DFT results

Calculations on a neutral H_i center in rock-salt ZrN (supercell size: 32 atoms, chemical potential limit: N-rich) with DFT-PBE yield a formation energy of 1.4 eV.